monoclinic HfO2 (space group #14), N–Y defect pair (N_O–Y_Hf), charge -1, spin 1/2, on the O site with 4 Hf at a mean 2.20 Å, about C1 symmetry, nucleus: Hf with 6 O at 2.04 to 2.30 Å and 1 N at 2.15 Å, 2.15 Å from the atom with the most spin | hybrid DFT (HSE06) (remark: this charge is never the stable one; the isotropic part lacks core polarization) | smallest-magnitude principal value of the ¹⁷⁷Hf hyperfine tensor: -15.0 MHz | ¹⁷⁷Hf HFC principal value Aii (second largest in magnitude): -16.9 MHz | largest-magnitude principal value of the ¹⁷⁷Hf hyperfine tensor: -18.6 MHz
ordered Hf0.5Zr0.5O2 (space group #7), N–Si defect pair (N_O–Si_Hf), polar orthorhombic phase, Hf and Zr in alternate (001) planes, charge 0, spin 1/2, on the O site with 2 Hf and 1 Zr at a mean 2.11 Å, about C1 symmetry, nucleus: Hf with 6 O at 2.10 to 2.22 Å and 1 N at 2.25 Å, 2.25 Å from the atom with the most spin | hybrid DFT (HSE06) (remark: this charge is never the stable one; the isotropic part lacks core polarization) | smallest-magnitude principal value of the ¹⁷⁷Hf hyperfine tensor: -19.9 MHz | ¹⁷⁷Hf HFC principal value Aii (second largest in magnitude): -20.7 MHz | largest-magnitude principal value of the ¹⁷⁷Hf hyperfine tensor: -22.4 MHz